Computed values

Calculations on Al_Zr–V_O pair at the 180° (010) DW in polar o-phase ZrO2 (Pca2_1) (Pbca-like DW, reversed tetragonal mode, in-register polar layers, q = +1, pair at nonpolar parent positions (0, 0, 0) and (-0.25, -0.25, 0.25), O site (CN = 3), ADW = 54 Å² per pair) with r²SCAN+rVV10 yield a shortest bond of Al (at its best place at the wall) of 1.81 Å, a Bader charge of Al (at its best place at the wall) of 2.59 e, a shortest bond of Al (in its preferred domain) of 1.81 Å and a Bader charge of Al (in its preferred domain) of 2.59 e.
With transition-state theory on RPBE with r²SCAN+rVV10's prefactor, we obtain for a single Ru adatom on Cu(111) with Mg in a quarter of its top layer (remark: not checked against measurements; functionals disagree on its spin; the added element's arrangement is assumed; the prefactor is assumed, and may be tenfold off) a rate per path of exchange with a surface atom (25 °C) of 250 s⁻¹, a rate per path of exchange with a surface atom (100 °C) of 27000 s⁻¹, a rate per path of exchange with a surface atom (250 °C) of 5.6e+06 s⁻¹ and a rate per path of exchange with a surface atom (400 °C) of 1.1e+08 s⁻¹.
With PBEsol, we obtain for the band of the antisymmetric N-H stretch of weakly hydrogen-bonded NH2 bonded to Al (6 modes per cell) at the reacting site before the step N-H* + MoO2Cl2 → N-MoO2Cl* + HCl on AlN(10-10), with one NH2 on each top Al and one H on each top N (0.9 nm² cell) a mean length of the stretching bonds of 1.024 Å.
Calculations on a Mg monomer on Ru(0001) with PBEsol (remark: the same calculation in r2SCAN+rVV10 missed its lab check on barriers) yield a hopping diffusion barrier in the easiest direction of 0.062 eV.
With HSE06 (relaxed in HSE06), we obtain for one N atom replacing one O atom in amorphous In-Ga-Zn oxide (In:Ga:Zn atomic ratio 5:1:6) (O site coordinated by two Zn (1.99, 2.12 Å) and two In (2.05, 2.31 Å) in the pristine host) (remark: a learned potential made the glass; not checked against measurements, and a related check on crystals missed; one site in one model) a transition level below conduction band (+1/0) of 1.22 eV, a transition level below conduction band (0/-1) of 0.02 eV, a transition level above valence band (+1/-1) of 1.66 eV, a transition level above valence band (+1/0) of 1.07 eV and a transition level above valence band (0/-1) of 2.26 eV.
Calculations on a lithium–nitrogen defect pair (LiZn–NO) in IGZO (P2/m) (Ga and Zn ordered in rows, charge +1, spin 1/2, on the O site with 2 Ga and 2 Zn at a mean 2.03 Å, about C1 symmetry, nucleus: Ga with 4 O at 1.87 to 2.06 Å and 1 N at 2.10 Å, 2.1 Å from the atom with the most spin) with PBEsol on HSE06 geometries (remark: this charge is never the stable one; the isotropic part lacks core polarization) yield an isotropic ⁶⁹Ga hyperfine coupling a of 10.5 MHz and an axial ⁶⁹Ga hyperfine coupling b (A∥ = a + 2b) of 7.78 MHz.
Calculations on a free-standing 1.78 nm thick (11-20) film of osmium (P6_3/mmc) (13-atomic-layer-thick film) with PBEsol + non-self-consistent spin-orbit coupling on rescaled r²SCAN geometries (remark: the relaxation wasn't fully converged; functionals differ widely on its moments) yield a density of states at the Fermi level of 0.959 states/(eV atom).
Calculations on O-deficient, Er-doped monoclinic Hf0.5Zr0.5O2 (P21/c), 12.5% of cation sites holding Er and 3.12% of O sites empty for charge neutrality (fully relaxed, single Hf14Zr14Er4O62 SQS) with PBEsol yield a mean static permittivity (at fixed strain) of 18.9, a lowest principal static permittivity (at fixed strain) of 16.3, a middle principal static permittivity (at fixed strain) of 19.4 and a highest principal static permittivity (at fixed strain) of 21.1.
With r2SCAN, we obtain for an O vacancy near the interface of Hf0.5Zr0.5O2/SiO2 on the (001) surface of Si (0.4 Å into the amorphous SiO2 from interface 3, the second interface of SiO2 with Hf0.5Zr0.5O2, at a site bonded to 1 Hf + 1 Si + 1 Zr) (remark: one site in one model; shallow levels aren't counted) a stable charge across the gap of Si of 0.00 e.
With r²SCAN-D4/SMD//B3LYP-D4, we obtain for the aqueous cleavage of the Ga-N bond of Ga(OH)2(H2O)-NH2 (a cluster model of GaN) by HCl (3 further explicit waters, etchant at 1 mol/L, its parts already together, a path on which the metal first binds the new group) (remark: this method missed its lab check; the metal has fewer neighbors than in many solids, so may react far more easily than its film; the metal may hold too few waters; ωB97M-V's barriers on metals are below measured ones) a Gibbs energy barrier at 25 °C (largest rise from the reactants or any minimum reached first) of 37.8 kJ/mol and a log10 of the Eyring rate per bond in s⁻¹ (25 °C, 1 mol/L of preassociated etchant) of 6.2.
Calculations on rock salt-type Ga0.75Sc0.25N:Y (12.5% of cations) (fully relaxed, single Ga30Sc12Y6N48 SQS) with r²SCAN+rVV10 yield an effective coordination number of Ga of 5.2, a mean bond length of Ga of 2.110 Å, an effective coordination number of Sc of 5.8, a mean bond length of Sc of 2.213 Å, an effective coordination number of Y of 5.8 and a mean bond length of Y of 2.317 Å.
Calculations on Y on Al's site in B2 NiAl (Pm-3m) with RPBE (remark: not checked against measurements) yield an isotropic principal value of the elastic dipole (positive if it expands the crystal) of 14.5 eV.
Calculations on a Mo atom (in C5MoO5; bonded to 5 C, and to O of the surface) of the adsorbed product of the step Mo(CO)6 → Mo(CO)5* + CO on hydroxylated α-cristobalite SiO2(101) (single silanols, 4.9 OH/nm²) (at a coverage of 0.61/nm²) with PBEsol ΔSCF on r²SCAN+rVV10 geometries (remark: not checked against measurements; the product may have lower forms; less sure for a transition metal in a compound) yield a core-level Mo 3d5/2 binding-energy shift (relative to Mo bonded to 6 C in gaseous hexacarbonylmolybdenum) of -1.00 eV.
With r²SCAN with HSE06 band edges, we obtain for a nickel-on-hafnium substitution (NiHf) in monoclinic hafnium oxide (P2_1/c) (dopant-favourable growth limit, (Δμ_Ni, Δμ_Hf) = (-1.31, -9.21) eV with respect to the elements) (remark: an unsure finite-size correction; not checked against measurements) a formation energy with Fermi level at valence band top (charge -4) of 16.92 eV.
With ωB97M-V//PBE0-D3(BJ), we obtain for gaseous YCl2 a ground-state spin multiplicity of 2.
With RPBE on rescaled rev-vdW-DF2 geometries, we obtain for Ru substituting for one Al atom at a depth of 2.8 Å in Al-terminated RuAl(100) (remark: the same calculation in rev-vdW-DF2 missed its lab check on pure metals; magnetic, but relaxed without spin; reference state: magnetic, but relaxed without spin) a segregation energy (from the like site 5.8 Å deep, negative if this site is favored) of 0.04 eV.